Computed values

formula; symmetry; method; remark; result
monoclinic C12H16N4Na; No. 15; r2SCAN+rVV10; -; "NN N–H separation 1.01 angstrom; NN C–H separation 1.08 angstrom; NN C–N separation 1.35 angstrom; distance between nearest carbon atoms 1.37 angstrom; NN Na–N separation 2.42 angstrom"
orthorhombic LiTl2AuTe2; No. 72; r2SCAN+rVV10; -; quadrupole asymmetry parameter for lithium 0.20
cubic CuBr(100) on top of tetragonal InGaP2(001) [zincblende (100)], lattice match 4; -; r2SCAN+rVV10 with HSE06 band edges; not checked against measurements; valence band lineup (CuBr measured from InGaP2) 0.29 eV
AgCu2MnS4; I-42m; DFT-r2SCAN; -; "single-axis rms displacement u_rms (Ag, 0 K) 0.054 angstrom; single-axis rms displacement u_rms (Cu, 0 K) 0.054 angstrom; single-axis rms displacement u_rms (Mn, 0 K) 0.049 angstrom; single-axis rms displacement u_rms (S, 0 K) 0.056 angstrom"